DFT results

Formula	Symmetry	System	Functional	Remark	Work function Φ [eV]
BaMg3	P63/mmc, #194	(0001) facet, 8.1 Å thin film	hybrid DFT (HSE06)	-	2.51
AlSnS2	R-3m, #166	(11-20) facet, 3.5 Å thin film	DFT (r2SCAN)	-	5.00
BaMgZn2Ga2	P-3m1, #164	(11-20) facet, 6.6 Å thin film	rev-vdW-DF2	-	3.62
FePd2Zn	-	(110) film, about 8 Å thick, with Ag for the outermost Zn	vdW-DF-cx	-	4.60
alpha-copper(II) orthovanadate	P-1, #2	(001) facet, 18.2 Å thin film	DFT (PBEsol)	doubtful	6.50
CuAl2Se4	I-42m	(101) surface, 9.5 Å film	DFT (PBEsol)	-	5.76
ordered W1.5Mo1.5Al	R32, #155	(10-10) facet, 10.1 Å thin film	DFT (r2SCAN)	-	4.38
La4YSn3	I4/mcm, #140	(101) facet, 11.1 Å thin film	DFT (PBEsol)	-	3.14